According to r²SCANh, tetragonal Ir$_{4}$Li$_{5}$Sc$_{4}$Sn$_{5}$TiTl (#82) (remark: without LO-TO splitting) has a top zone-centre optical mode of 413 cm-1.

At the r2SCAN meta-GGA level, tetragonal AcCd$_{2}$Ga$_{2}$ intermetallic (#139) shows a ρ$_{calc}$ of 8.32 g/cm³, an energy relative to competing phases of -27 meV per atom, an E$_{coh}$ of 2.78 eV atom⁻¹ and a D(E$_{F}$) of 0.26 per eV per atom.

At the MPB, on r²SCAN+rVV10 with the gap of HSE06 level, orthorhombic platinum tin sulfide PtSnS (#29) shows a minimum pitch between two waveguides at 1550 nm of 793 nm.

At the r²SCAN+rVV10 level, orthorhombic potassium copper sulfide KCuS (#63) shows a ΔE$_{f}$ of -0.85 eV atom⁻¹.

According to r²SCAN+rVV10, chalcopyrite silver indium diselenide (#122) has a ΔE$_{f}$ of -0.50 eV atom⁻¹. Experimentally, AgInSe2 (I-42d) has a formation enthalpy of -241.8 kJ/mol.

At the HSE06 hybrid DFT level, orthorhombic barium iron nitride BaFe$_{2}$N$_{2}$ (#65) shows a calculated minimum direct energy gap of 0.36 eV.

At the r2SCAN meta-GGA level, the (001) surface of orthorhombic Re$_{8}$OsIr intermetallic (#38) shows a specific surface energy of 3.15 J/m².

At the r²SCAN+rVV10 level, triclinic Be$_{2}$(BO$_{3}$)(OH)·H$_{2}$O (#1) shows a magnetic moment of 0.00 μB per atom.

At the r²SCAN+rVV10 level, orthorhombic GeLi$_{5}$MgPd$_{3}$Sb$_{2}$ (#44) shows an optical transmission window width above the lowest-energy plasmon of 0.00 eV, a width of the spectral range with hyperbolic behavior of 0.00 eV, a CIELAB chroma of 48, a L* of 48, a CIE a* of 45 and a colour coordinate b* of -16.

At the r2SCAN meta-GGA level, the (10$\bar{1}$4) surface of rhombohedral gadolinium bismuth iron oxide GdBiFe$_{2}$O$_{6}$ (#146) shows a specific surface energy of 1.07 J/m².

At the r²SCAN+rVV10 level, tetragonal Cs$_{2}$InBi intermetallic (#110) shows a calculated electronic band gap of 0.61 eV.

At the phonons alone in r²SCAN, at 300 K level, cubic CaMg intermetallic (#221) (spin-orbit: if heavy) shows a phonon-limited electrical resistivity at 300 K (r2SCAN, including any spin-orbit correction) of 8.22 μΩ·cm and an electronic mean free path ℓ at T = 300 K from r²SCAN, with any spin–orbit coupling correction included of 13.5 nm.

At the HSE06 hybrid DFT level, Na4Al2TaNbO10 (Pm) shows a calculated minimum direct energy gap of 3.84 eV.

At the r2SCAN meta-GGA level, the (10$\bar{1}$0) surface of hexagonal lutetium copper oxide LuCuO$_{2}$ (#194) shows a specific surface energy of 0.92 J/m².

According to r2SCAN meta-GGA, the (100) surface of orthorhombic thorium tin oxide Th$_{5}$SnO$_{12}$ (#29) has a specific surface energy of 1.93 J/m².

According to HSE06 hybrid DFT, hexagonal scandium indium gallium oxide ScIn$_{2}$Ga$_{3}$O$_{9}$ (#185) has a calculated minimum direct energy gap of 3.94 eV and a calculated band gap with SOC of 3.93 eV.